When the reaction SiH4* → SiH3* + H* on Mo(110) is calculated with RPBE//rev-vdW-DF2 (remark: it probably has a faster way to split; no saddle was found on the path), the barrier along the proposed path, relative to the adsorbed reactant is 0.00 eV and the apparent barrier along the proposed path, referenced to the gas-phase reactant is -1.83 eV. When the reaction O2* → 2 O* on Ru(0001) precovered with 2.9 tmm per nm² (1.02 nm² cell, tmm: trimethylenemethane) is calculated with rev-vdW-DF2 (remark: this method missed its lab check on clean surfaces' barriers; an adsorbed state may be short-lived; no saddle, as the path falls straight to the products; the top lies below the separated reactants or products), the barrier along the proposed path, relative to the adsorbed reactant is -0.09 eV. We ran optB88-vdW//rev-vdW-DF2 on the reaction SiN(C(CH3)(NCH(CH3)2))(CH(CH3)2)* → iPr-amd* + Si* on Co/Si-terminated CoSi(100) (iPr-amd: N,N'-diisopropylacetamidinate) (remark: the same calculation in rev-vdW-DF2 missed its lab check; no saddle, as the path falls straight to the products) and found that its barrier along the proposed path, relative to the adsorbed reactant is 0.13 eV. We ran optB88-vdW//rev-vdW-DF2 on PH2* dissociation to PH* + H* at the (211) surface of rhodium (remark: the same calculation in rev-vdW-DF2 missed its lab check; no saddle, as the path falls straight to the products) and found that its barrier along the proposed path, relative to the adsorbed reactant is 0.29 eV. We ran r²SCAN+rVV10//rev-vdW-DF2 on *Mo(NH3)F → *Mo(NH2)(HF) on β-Mo2N(001) (Mo/N termination) (remark: the same calculation in rev-vdW-DF2 missed its lab check; probably too high; no saddle, and the path may rise further) and found that its barrier along the proposed path, relative to the adsorbed reactant is 1.92 eV. When the cleavage of adsorbed SiBr2CH3 into adsorbed SiBrCH3 and one Br adatom on the Si-terminated (021) face of TiSi2 in the C49 structure (lattice constants ordered a < c < b) is calculated with RPBE//rev-vdW-DF2 (remark: no saddle, as the path falls straight to the products), the barrier along the proposed path, relative to the adsorbed reactant is 0.33 eV. When the reaction Zn(C2H5)F* → Zn(C2H5)* + F* on Ir(111) is calculated with optB88-vdW//rev-vdW-DF2 (remark: the same calculation in rev-vdW-DF2 missed its lab check; no saddle was found on the path; the top lies below the separated reactants or products), the barrier along the proposed path, relative to the adsorbed reactant is 0.14 eV and the apparent barrier along the proposed path, referenced to the gas-phase reactant is -1.26 eV. When the reaction Al(CH3)3* → Al(CH3)2* + CH3* on Al/Ir-terminated IrAl(110) is calculated with r²SCAN+rVV10//rev-vdW-DF2 (remark: the same calculation in rev-vdW-DF2 missed its lab check; a bond is so stretched that an adsorbate may be little more than its pieces; the path may not begin at the reactant's pose; no saddle was found on the path), the barrier along the proposed path, relative to the adsorbed reactant is 0.00 eV.